{"compound": "Ni4MnO5", "space_group": "No. 87", "method": "r2SCAN+U fit to orders", "spin-wave bandwidth (total-energy mapping method) [meV]": 130, "Curie–Weiss temperature Θ_CW from exchange parameters fitted to magnetic orderings [K]": -220, "spin-wave velocity v_sw from exchange constants fitted to different magnetic orders [km/s]": 22.8, "T_N^MF (total-energy mapping) [K]": 450}